- RuRhPtAl₃ [Amm2], (010) surface, 4.2 Å slab: GGA-PBEsol surface energy 2.29 J/m^2
- WCo₂Al [P4/mmm], (110) surface, 3.8 Å slab: GGA-PBEsol theoretical band gap 0.00 eV
- Ca₂Pd₆Sb₃ [P6̄2m], (101̄0) surface, 13.2 Å slab: optB88-vdW electron work function 3.89 eV
- Ag₇Cu₃ [P4/mmm], (110) surface, 8.1 Å slab: r²SCAN+SOC average DOS within approximately ±0.2 eV of the Fermi level 0.318 states/eV per atom
- Pd₂AgZn₆ [P6̄2m], (101̄0) surface, 6.4 Å slab: HSE06 average DOS within approximately ±0.2 eV of the Fermi level 0.371 states/eV per atom
- C15 TaV2 [Fd-3m]: HSEsol average DOS within approximately ±0.4 eV of the Fermi level 1.070 states/eV per atom
- CaSiO₃-walstromite: DD-RSH-CAM theoretical widest gap in the density of states around EF 9.066 eV, theoretical highest occupied to lowest unoccupied eigenvalue gap 9.066 eV
- YCuPb [P6₃mc], (101̄0) surface, 3.9 Å slab: r²SCAN average DOS within approximately ±0.2 eV of the Fermi level 0.675 states/eV per atom
- Ca₂MoO₅ [C2], (100) surface, 4.3 Å slab: MGGAC IP 5.08 eV
- Ti₅Ga₂Sn [Fmmm], Sb-on-Sn substitution (Sb_{Sn}), 1 of 4 replaced: GGA-PBEsol average DOS within approximately ±0.4 eV of the Fermi level 1.230 states/eV per atom
- ZrNbAlC [P6̄m2], neutral H in an interstitial position (Hᵢ), calculated in a cell of 32 atoms: r²SCAN maximum atomic displacement in the host lattice 0.113 Å
- ZnVO₃ [Cmcm], (010) surface, 10.2 Å slab: HSE06 maximum site-projected spin moment 0.788 μ_B
- MgB2F8 [C2/m], sheet, 1 layer: r²SCAN+D3(BJ) (remark: doubtful) thickness d from the bottommost to the topmost atom 5.498 Å, lattice parameter a 5.135 Å
- Ag₉Zn₂Ga [P4/mmm], neutral Zn vacancy (V_{Zn}), calculated in a cell of 24 atoms: r²SCAN average DOS within approximately ±0.4 eV of the Fermi level 0.285 states/eV per atom
- TiMoMn4 [F-43m], Cd substituting for Mn, 1 in 16: r²SCAN average DOS within approximately ±0.4 eV of the Fermi level 1.266 states/eV per atom
- Sc₂W₂C₃ [C2/m], (001) surface, 10.3 Å slab: GGA-PBEsol average DOS within approximately ±0.2 eV of the Fermi level 0.619 states/eV per atom
- ZrFeNi4 [F-43m]: r²SCAN+rVV10 average DOS within approximately ±0.4 eV of the Fermi level 0.848 states/eV per atom, spin polarization near EF -54.79 %, maximum site-projected spin moment 3.229 μ_B
- YCu3Al2 [Cmmm], Zr substituting for Y, 1 in 6: r²SCAN average DOS within approximately ±0.4 eV of the Fermi level 0.367 states/eV per atom
- WAs2 [C2/m, #12], As-site Br (6-fold site), 12.5% Br-doped: r²SCAN+SOC average DOS within approximately ±0.4 eV of the Fermi level 0.416 states/eV per atom
- LaYRhCu [F4̄3m], (110) surface, 12.3 Å slab: r²SCAN average DOS within approximately ±0.2 eV of the Fermi level 0.753 states/eV per atom
- MoSi [P4/nmm]: r²SCAN average DOS within approximately ±0.4 eV of the Fermi level 0.337 states/eV per atom
- CaPd3Au2 [R-3m]: PET-OMat-S (machine-learned potential) (remark: without LO-TO splitting) ω_max(Γ) 224 cm⁻¹
- Pd₂In₃ [P3̄m1], Ta-on-Pd substitution (Ta_{Pd}), 1 of 12 replaced: GGA-PBEsol (remark: doubtful) substitutional energy 2.86 eV
- TiRuRhIn [F4̄3m]: HSE06 average DOS within approximately ±0.4 eV of the Fermi level 0.130 states/eV per atom